{"formula": "Ni2Cu3", "sg": "I4/mmm", "case": "(110) surface, 3.5 Å film", "xc": "DFT (r2SCAN)", "net spin moment [Bohr magnetons per atom]": 0.27}
{"formula": "FeCoNi", "sg": "P3m1", "case": "(11-20) surface, 6.1 Å film", "xc": "DFT (PBEsol)", "net spin moment [Bohr magnetons per atom]": 1.69}